DFT results

* Cs4RbI3Br2 [P4/mmm]: PBEsol formation enthalpy -2.0 eV atom⁻¹
* AlGaIn4P6 [P3m1]: revTPSS (remark: doubtful: it includes the strain energy of another functional's geometry) formation enthalpy -0.2 eV atom⁻¹
* Mo4HfN5 [C2/m]: SevenNet-l3i5 (machine-learned potential) formation enthalpy -0.6 eV atom⁻¹
* NiCaBO4 [Ccc2]: PBE+U formation enthalpy -2.4 eV atom⁻¹
* GaBAsSb [Immm]: PET-OMAD-S (machine-learned potential) formation enthalpy 0.7 eV atom⁻¹
* Ge2ZrNbO6 [Pmm2]: r²SCAN formation enthalpy -2.1 eV atom⁻¹
* TaBiCa2O6 [P21/c]: LAK (remark: doubtful: it includes the strain energy of another functional's geometry) formation enthalpy -2.7 eV atom⁻¹
* Ni4Co2FeMn [Pmm2]: PET-OMat-S (machine-learned potential) formation enthalpy -0.1 eV atom⁻¹
* Ti2SSe3 [P3m1]: rev-vdW-DF2 (remark: doubtful: it includes the strain energy of another functional's geometry) formation enthalpy -1.1 eV atom⁻¹
* Sn3MgO4 [Cm]: r2SCAN+rVV10 formation enthalpy -1.5 eV atom⁻¹
* Zr2PbCaO6 [Pmm2]: LDA (remark: doubtful: it includes the strain energy of another functional's geometry) formation enthalpy -3.1 eV atom⁻¹
* WCd2C2 [Imm2]: PET-OMat-S (machine-learned potential) formation enthalpy 1.0 eV atom⁻¹
* Si3P4 [P31c]: RPBE+D3 (remark: doubtful: it includes the strain energy of another functional's geometry) formation enthalpy 0.0 eV atom⁻¹
* PtCoSi4 [P4/mmm]: revTPSS (remark: doubtful: it includes the strain energy of another functional's geometry) formation enthalpy -0.5 eV atom⁻¹
* Bi3Te2Se [P-3m1]: PBE+D3(BJ) formation enthalpy -0.2 eV atom⁻¹
* Ti2ZrSrBa2O9 [Cmmm]: PBE+rVV10L (remark: doubtful: it includes the strain energy of another functional's geometry) formation enthalpy -3.3 eV atom⁻¹